the gas-phase dissociation SbEt3 → SbEt2 + C2H5 was studied in PBE0-D3(BJ)//ωB97X-D3(BJ) (remark: not checked against measurements), where its BDE at 0 K equals 2.29 eV. Within ωB97X-D3(BJ), gaseous IrF6⁺ (triplet, cation of: iridium hexafluoride) is found to have a zero-point energy of 0.428 eV, a lowest vibrational frequency in the harmonic approximation of 160 cm^-1 and a highest harmonic vibrational frequency of 808 cm^-1. Within r2SCAN + one-dimensional multiphonon theory with HSE06 coupling, P substituting for N in β-Si3N4 (N site with 3 Si ligands, mean bond length 1.73 Å, net spin moment 0 μB when the charge is +2 and 1 μB when it is +1) (remark: one charge is never the lowest (negative U); other routes probably dominate; depends on where the coupling is taken; such values missed their lab check badly, and real capture can be far faster) is found to have an electron-capture cross section of the +2 charge state at 300 K, direct multiphonon process of 2.1e-20 cm². A C atom (in C5H9O2; bonded to 4 C) of reacted tBuCOOH (split into C5H9O2 (on Hf) and H (on O)) on OH-terminated amorphous HfO2 (6.7 OH nm⁻²) (at a coverage of 0.84/nm²) was studied in r2SCAN ΔSCF on r2SCAN+rVV10 geometries (remark: its lab check passed, but had no case like this; one small patch, and a learned potential made the glass; other products may be lower), where its binding energy Eb of the carbon 1s level with respect to the vacuum level of the surface without adsorbates (calibrated to one measured line) equals 290.23 eV. Within r2SCAN, the fluorine-containing Σ = 7 (321)[-111] symmetrical tilt boundary in face-centred cubic Rh (1.23 solutes per nm² of boundary) (remark: this method missed its lab check) is found to have a lowest segregation energy E_seg,min with respect to the most stable solute site in bulk Rh (negative if bound) of -1.40 eV. H interstitial in 4:1:1 (In:Ga:Zn) amorphous In-Ga-Zn oxide (mean value over the sites) was studied in DD-PBE0 + transition-state theory with r2SCAN prefactors (remark: a learned potential made the glass; not checked against measurements), where its log10 of the proton hop rate (s⁻¹) to another O, lowest-barrier hop, charge state +1, 100 °C equals 6.5, its log10 of the proton hop rate (s⁻¹) to another O, lowest-barrier hop, charge state +1, 250 °C equals 8.4 and its log10 of the proton hop rate (s⁻¹) to another O, lowest-barrier hop, charge state +1, 400 °C equals 9.4. Within optB88-vdW//rev-vdW-DF2, IrO(CH2CHCHCH2) adsorbed on Ir(211) (remark: the same calculation in rev-vdW-DF2 missed its lab check) is found to have a formation energy referenced to solid Ir and gas-phase CH4, H2O and H2 of 2.37 eV. Within HSE06, a substitutional Ru dopant in diamond cubic Si (Fd-3m) (remark: a further charge may be stable) is found to have a stable dopant charge state q (the only one) of 0.00 e. Within CCSD(T)//ωB97X-D3(BJ), the gas-phase dissociative ionization e⁻ + GaMe2(OEt) → GaMe(OEt) + CH3⁺ + 2 e⁻ (remark: not checked against measurements) is found to have a 0 K thermochemical limit for the reaction of 13.05 eV. Within HSE06 on r2SCAN geometries, an In atom (neighbours O at 2.06, 2.10, 2.13, 2.16 and 2.33 Å; nearest metal Zn at 2.98 Å; 4.39 Å from the defect) at an O vacancy holding one H (charge 0; as H on metal; the missing O was bonded to 1 In, 1 Ga and 1 Zn; nearest metals Ga at 1.7 Å, Zn at 1.9 Å, Zn at 2.9 Å, In at 3.1 Å and In at 3.6 Å) in a-InGaZnO4 at a low density of 5.24 g/cm³ (remark: not checked against measurements; a learned potential made the glass; it may ionize in a larger cell; this method's Ga and In couplings were 30 to 70% too small in two measured radicals; the isotropic part lacks core polarization) is found to have an isotropic ¹¹⁵In HFCC of 357 MHz, a principal value of A(¹¹⁵In) with the smallest magnitude of 352 MHz, a principal ¹¹⁵In hyperfine coupling constant of intermediate magnitude of 353 MHz and a ¹¹⁵In hyperfine coupling tensor principal component (largest in magnitude) of 366 MHz. the O2-on-Se defect in unsupported monolayer InSe was studied in r2SCAN+rVV10 (remark: such values missed their lab check), where its (+1/+2) CTL above the VBM equals -0.93 eV, its (+1/+2) CTL below the CBM equals 3.00 eV, its (+2/+1) charge transition level relative to the vacuum level equals -7.20 eV, its (0/+1) CTL above the VBM equals -0.23 eV, its (0/+1) CTL below the CBM equals 2.30 eV and its (+1/0) charge transition level relative to the vacuum level equals -6.50 eV. An N atom (in C4H12N2Si; bonded to 2 C and Si; N-C 1.45 Å, N-Si 1.69 Å) of the adsorbed product of the step O-SiH(NMe2)2* + H → O-SiH(NMe2)(NMeCH2)* + H2 (earlier: SiH(NMe2)3 binds at O-H and loses NMe2 as HNMe2) on α-cristobalite SiO2(101) surface with 4.9 single silanol groups per nm² (at a coverage of 0.61/nm²) was studied in HSE06 ΔSCF on r2SCAN+rVV10 geometries (remark: its lab check passed, but had no case like this; the product may have lower forms), where its binding energy Eb of the nitrogen 1s level with respect to the vacuum level of the surface without adsorbates (calibrated to one measured line) equals 404.15 eV. Within r2SCAN, Pt substituting for Ti in C54 TiSi2 (Fddd) (remark: not checked against measurements) is found to have an algebraically smallest eigenvalue of Pij, the elastic dipole tensor (positive if the crystal expands) of -3.9 eV, a middle principal value of the elastic dipole tensor Pij (positive = expands the crystal) of -2.8 eV and a highest principal component of the elastic dipole tensor, P_max (positive for expansion of the host) of 2.1 eV. an O vacancy holding two H in amorphous Ga-Zn oxide (Ga:Zn = 2:1) (mean over sites, Fermi level at the conduction band minimum, against ½O2 and ½H2) was studied in DD-PBE0 (remark: a learned potential made the glass; not checked against measurements), where its E^f (q = +2) equals 5.43 eV and its E^f (q = 0) equals 4.19 eV. A surface Co atom (bonded to 9 Co, and to N and F of the adsorbate; 0.3 Å above the adsorbate-free surface's top heavy atom) beside reacted NF3 (split into N (on Co) and 3 × F (on Co)) on uncovered (0001) face of cobalt (at a coverage of 1.19/nm²) was studied in r2SCAN+rVV10 (remark: other products may be lower), where its length of the shortest cobalt–cobalt bond equals 2.45 Å, its d_max(Co–Co) equals 2.65 Å, its Co–N(ads) bond length equals 1.86 Å and its Co–F(ads) bond length equals 2.04 Å. Mn on W's site beside an adatom of H in free-standing monolayer 2H-WSe2 was studied in HSE06 (remark: the same atoms are lower as another defect; a hybrid suits the metal reservoir poorly; a lower bound, as the guest's own compounds aren't counted; not checked against measurements), where its formation energy when neutral (W-rich, with Mn from α-Mn and H from H2 gas) equals 2.39 eV and its formation energy when neutral (Se-rich, with Mn from α-Mn and H from H2 gas) equals 0.44 eV. Within PBEsol, InP (F-43m) (compression ∥ [110], all other σij = 0) is found to have a true compressive stress at 0.8% compression of 0.70 GPa, a true compressive stress at 2% compression of 1.79 GPa, a true compressive stress at 4% compression of 3.75 GPa, a true compressive stress at 6% compression of 5.84 GPa, a true compressive stress at 8% compression of 8.00 GPa and a true compressive stress at 10% compression of 10.4 GPa. the reaction Ru(dmbd)(CO)3* + O* → Ru(dmbd)(CO)2* + CO2* on Ru(10-11) (dmbd: 2,3-dimethylbutadiene) was studied in rev-vdW-DF2 (remark: this method puts whole depositions too far uphill), where its reaction energy at infinite separation of the adsorbed species equals 0.66 eV. Ba-doped SrTiO3 perovskite (3 Ba replacing Sr per 4 f.u.) (lowest arrangement found, (001) film at -1% biaxial strain, space group Pm, pseudocubic axes a ≤ b, single domain at 0 K and fixed strain) was studied in r2SCAN+rVV10 with PBEsol's Born charges and ε∞ (remark: this method missed its lab check; functionals give different space groups; for one orientation of the dopants; the cell is polar, so this may be a frozen ferroelectric's response; omits the quantum motion that keeps real SrTiO3 non-polar), where its ΔD/(ε0 ΔE) normal to the film between E = ±1 MV/cm equals 35.3, its P_ind normal to the film (E = 1 MV/cm, stiffer sense) equals 2.84 μC cm⁻² and its volumetric energy storage density (ESD) at 1 MV/cm across the film thickness in the stiffer bias polarity equals 1.41 J/cm³. one added water molecule (whole or as two hydroxyls) in amorphous In-Zn oxide (In:Zn = 1:3) (at a site beside a void where it rests at charge 0 as two hydroxyls, with O bonded to Zn at 2.00 Å, Zn at 2.20 Å, In at 2.30 Å, and O bonded to Zn at 2.04 Å, Zn at 2.15 Å, Zn at 2.19 Å) was studied in DD-PBE0 (remark: a learned potential made the glass; not checked against measurements, and a related check on crystals missed; one site in one model; includes a lasting rearrangement of the glass), where its relative energy of the two-OH form (intact molecule taken as zero) equals -0.09 eV. Within r2SCAN, an O atom (bonded to 2 In and 2 Zn; 2.90 Å from the defect) at an O vacancy holding one H (charge -1; as H on metal; the missing O was bonded to 4 Zn; nearest metals Zn at 1.8 Å, Zn at 1.9 Å, Zn at 2.4 Å, Zn at 2.6 Å and Zn at 3.2 Å) in amorphous In-Zn oxide (In:Zn = 1:5) (remark: such values missed their lab check; a learned potential made the glass; it may ionize in a larger cell; metals trap two of the electrons, and in HSE06 such forms are almost never as stable as charge +1; the sign means little, as η is near 1) is found to have a nuclear quadrupole coupling constant C_Q of ¹⁷O of 2.34 MHz and an asymmetry parameter η of the electric field gradient tensor of 0.96. The reaction SiH4(g) + H* → SiH3* + H2(g) (exchange with a surface group; the molecule's H atom bonds to the surface group's H atom, and the rest of the molecule stays on the surface) at a surface P atom on H-covered GaP(001)-2×2 (one H on each dimer, 1.18 nm² cell) was studied in ωB97M-V//r2SCAN+rVV10 (remark: not checked against measurements), where its adsorption energy before reaction (negative if bound) equals -0.32 eV, its overall reaction energy, from separated reactants to separated products equals 0.52 eV, its E_rxn with the gaseous product still adsorbed, relative to the separated reactants equals 0.47 eV and its desorption energy of the volatile product equals 0.05 eV. Within PBEsol, Cu substituting for C in 4H-SiC (4H, Cu_C(k), q = +3, Cu atom relaxed off-site) (remark: from a small supercell, whose images affect the defect strongly) is found to have an on-site IFC of Cu (softest axis) of 6.1 eV/Å², a middle eigenvalue of the on-site force-constant matrix of Cu of 6.1 eV/Å² and an on-site spring constant k_max of copper in the direction of greatest stiffness of 11.2 eV/Å². a free-standing (-111) slab of monoclinic (P21/c) Hf0.5Zr0.5O2 with 5 cation layers (interleaved Hf and Zr planes, both faces modified with 2 NH-for-O replacement(s) each per 44 Å² cell) was studied in r2SCAN+rVV10 (remark: not checked against measurements; sensitive to the arrangement of H), where its magnitude of the vacuum-level offset between the two faces equals 0.02 eV and its change in ionization potential relative to the bare film (from the bulk VBM, averaged over both surfaces) equals -1.12 eV.